Calculated properties

ordered AlAs₀.₃P₀.₅Sb₀.₂ (Pm) by GFN1-xTB (tight binding) (remark: doubtful: it includes the strain energy of another functional's geometry) => ΔE_mix vs. R-3m Al₅As₄Sb and R-3m Al₅P₄Sb -45.32 meV atom⁻¹
ordered AlAs₀.₁P₀.₇Sb₀.₂ (Pm) by GFN1-xTB (tight binding) (remark: doubtful: it includes the strain energy of another functional's geometry) => ΔE_mix vs. R-3m Al₅As₄Sb and R-3m Al₅P₄Sb -26.56 meV atom⁻¹
ordered AlAs₀.₅P₀.₃Sb₀.₂ (Pm) by r2SCAN-L (remark: doubtful: it includes the strain energy of another functional's geometry) => ΔE_mix vs. R-3m Al₅As₄Sb and R-3m Al₅P₄Sb 8.933 meV atom⁻¹